According to HSE06, monoclinic AgMn(SeO₄)₂ [C2/m] has a theoretical smallest direct gap of 2.09 eV.